Simulation summary

| Compound | Space group | Theory | Result | expt. |
|---|---|---|---|---|
| CuPt-ordered InGaP$_2$ | R3m | a calculation of effective masses (r²SCAN on HSE06's structure, without spin-orbit coupling) | ⟨m$_h$*⟩ 0.41 m₀; conduction-band density of states effective mass 0.12 m₀; electron effective mass in the lightest direction 0.10 m₀; maximum directional electron effective mass 0.19 m₀; splitting between the lowest and next conduction bands at the conduction band minimum 1.02 eV; hole DOS mass 1.02 m₀ | InGaP2 (partially ordered, R3m): electron mass 0.08 m_e (film, from linear shift of interface free-electron to acceptor line in GaAs/InGaP2 heterostructure, magneto-photoluminescence) |
| silver copper sulfide | Cmme | r2SCAN | average electron effective mass 0.17 m₀ | - |
| BiInSe$_2$I | R3m | r²SCAN+rVV10 | density ρ 6.21 g/cm3; energy relative to competing phases 14 meV atom⁻¹; cohesive energy 2.95 eV per atom | - |
| LiSn2As2 | R-3m | linear response in r²SCAN | λ$_e$-ph 0.80 | - |
| GaRhO$_3$ | P6$_3$/mmc | DD-r²SCANH with spin-orbit coupling | E$_g$^dir − E$_g$ (DD-r2SCANH) 0.10 eV | - |
| BiHg$_2$F$_5$ | Amm2 | HSE06 | theoretical minimum direct band gap 4.59 eV | - |
| copper monosulfide | Amm2 | r2SCAN | net spin moment 0.0 μ_B/atom | - |
| CaFe2O4-type BaLa$_2$O$_4$ | - | r2SCAN | density ρ 6.34 g/cm3; energy relative to competing phases -13 meV atom⁻¹; cohesive energy 6.47 eV per atom | - |
| AuSbI$_2$Br$_2$ | C2 | r2SCAN | E$_{form}$ -0.4 eV per atom | - |
| NaMgCoH6 | F-43m | r2SCAN | hydrostatic piezoelectric charge coefficient 0.0 pC/N; maximum shear-mode piezoelectric charge coefficient 1.0 pC/N; maximum thickness-shear electromechanical coupling coefficient k² 0.0 % | - |
| PtZnGe | P42/mmc | anisotropic Eliashberg theory in r²SCAN | superconducting transition temperature from anisotropic Eliashberg theory with the r2SCAN functional 4.1 K | - |
| KNiP3 | I-4m2 | PBEsol | density ρ 3.30 g/cm3; density of states at the Fermi level 0.46 per eV per atom | - |